First-principles data

Calculations on BaCaZnAs2 in Cmc21 with r²SCAN and r²SCAN+rVV10 (remark: signs depend on the cell's orientation) yield an electronic contribution to the Pockels coefficient r33 of 0.41 pm/V, an electronic contribution to the Pockels coefficient r13 of -0.12 pm/V, an electronic contribution to the Pockels coefficient r51 of -0.12 pm/V, an electronic contribution to the Pockels coefficient r23 of 0.17 pm/V and an electronic contribution to the Pockels coefficient r42 of 0.17 pm/V.
With r2SCAN, we obtain for La2Hf2O7 in Cmc21 (remark: signs depend on the cell's orientation) an electronic contribution to the Pockels coefficient r13 of 0.07 pm/V, an electronic contribution to the Pockels coefficient r23 of 0.10 pm/V, an electronic contribution to the Pockels coefficient r33 of -0.21 pm/V, an electronic contribution to the Pockels coefficient r42 of 0.10 pm/V and an electronic contribution to the Pockels coefficient r51 of 0.07 pm/V.
With r2SCAN, we obtain for GaAl4P5 in #44 (remark: signs depend on the cell's orientation) an electronic contribution to the Pockels coefficient r13 of -1.40 pm/V, an electronic contribution to the Pockels coefficient r51 of -1.40 pm/V, an electronic contribution to the Pockels coefficient r42 of 1.35 pm/V, an electronic contribution to the Pockels coefficient r23 of 1.35 pm/V and an electronic contribution to the Pockels coefficient r33 of -0.03 pm/V.
Calculations on CdBeO2 in #122 with r2SCAN (remark: signs depend on the cell's orientation) yield an electronic contribution to the Pockels coefficient r63 of 0.89 pm/V and an electronic contribution to the Pockels coefficient r41 of 0.90 pm/V.
Calculations on GeI2 in #186 with r²SCAN and r²SCAN+rVV10 (remark: signs depend on the cell's orientation) yield an electronic contribution to the Pockels coefficient r51 of 0.19 pm/V, an electronic contribution to the Pockels coefficient r33 of 0.70 pm/V and an electronic contribution to the Pockels coefficient r13 of 0.12 pm/V.
Calculations on Ba2In2O5 in Pmm2 with r2SCAN (remark: signs depend on the cell's orientation) yield an electronic contribution to the Pockels coefficient r23 of 0.57 pm/V, an electronic contribution to the Pockels coefficient r42 of 0.64 pm/V, an electronic contribution to the Pockels coefficient r33 of -0.02 pm/V, an electronic contribution to the Pockels coefficient r13 of 1.01 pm/V and an electronic contribution to the Pockels coefficient r51 of 1.11 pm/V.
Calculations on Bi3W2SbO12 in #1 with r2SCAN (remark: signs depend on the cell's orientation) yield an electronic contribution to the Pockels coefficient r22 of -1.49 pm/V, an electronic contribution to the Pockels coefficient r12 of -0.75 pm/V, an electronic contribution to the Pockels coefficient r43 of -0.74 pm/V, an electronic contribution to the Pockels coefficient r32 of -0.70 pm/V, an electronic contribution to the Pockels coefficient r61 of -0.78 pm/V and an electronic contribution to the Pockels coefficient r33 of 0.16 pm/V.
Calculations on MgZnTe2 in P-4m2 with r²SCAN and r²SCAN+rVV10 (remark: signs depend on the cell's orientation) yield an electronic contribution to the Pockels coefficient r13 of 2.50 pm/V and an electronic contribution to the Pockels coefficient r51 of 2.56 pm/V.
Calculations on LiGaS2 in Pna21 with r2SCAN (remark: signs depend on the cell's orientation) yield an electronic contribution to the Pockels coefficient r33 of -1.79 pm/V, an electronic contribution to the Pockels coefficient r23 of 0.78 pm/V, an electronic contribution to the Pockels coefficient r51 of 0.85 pm/V, an electronic contribution to the Pockels coefficient r13 of 0.85 pm/V and an electronic contribution to the Pockels coefficient r42 of 0.75 pm/V.
Calculations on MgHgTe2 in I-42d with r²SCAN and r²SCAN+rVV10 (remark: signs depend on the cell's orientation) yield an electronic contribution to the Pockels coefficient r63 of -5.97 pm/V and an electronic contribution to the Pockels coefficient r41 of -5.87 pm/V.
With r2SCAN, we obtain for CaZrGe2O7 in #5 (remark: signs depend on the cell's orientation) an electronic contribution to the Pockels coefficient r43 of -0.33 pm/V, an electronic contribution to the Pockels coefficient r41 of 0.33 pm/V, an electronic contribution to the Pockels coefficient r32 of -0.34 pm/V, an electronic contribution to the Pockels coefficient r61 of 0.21 pm/V, an electronic contribution to the Pockels coefficient r52 of 0.33 pm/V and an electronic contribution to the Pockels coefficient r63 of 0.33 pm/V.
Calculations on Cu3PS4 in #121 with r2SCAN (remark: signs depend on the cell's orientation) yield an electronic contribution to the Pockels coefficient r41 of 1.09 pm/V and an electronic contribution to the Pockels coefficient r63 of 1.12 pm/V.
With r²SCAN and r²SCAN+rVV10, we obtain for SrSe3 in P-421m (remark: signs depend on the cell's orientation) an electronic contribution to the Pockels coefficient r63 of 0.51 pm/V and an electronic contribution to the Pockels coefficient r41 of 0.52 pm/V.
Calculations on TlAgTeO3 in #45 with r²SCAN and r²SCAN+rVV10 (remark: signs depend on the cell's orientation) yield an electronic contribution to the Pockels coefficient r13 of -1.13 pm/V, an electronic contribution to the Pockels coefficient r23 of -0.28 pm/V, an electronic contribution to the Pockels coefficient r42 of -0.27 pm/V, an electronic contribution to the Pockels coefficient r51 of -1.08 pm/V and an electronic contribution to the Pockels coefficient r33 of 0.57 pm/V.
Calculations on BaSrAg2S2F2 in #99 with r2SCAN (remark: signs depend on the cell's orientation) yield an electronic contribution to the Pockels coefficient r33 of 0.04 pm/V, an electronic contribution to the Pockels coefficient r13 of 0.27 pm/V and an electronic contribution to the Pockels coefficient r51 of 0.33 pm/V.
Calculations on Ba4As2S in I-42d with r²SCAN and r²SCAN+rVV10 (remark: signs depend on the cell's orientation) yield an electronic contribution to the Pockels coefficient r63 of -0.87 pm/V and an electronic contribution to the Pockels coefficient r41 of -0.84 pm/V.